First-principles data

## Bi2(SO4)3 (space group C2/c)
r2SCAN results
calculated Kane energy of the transition across the least direct gap: 0.90 eV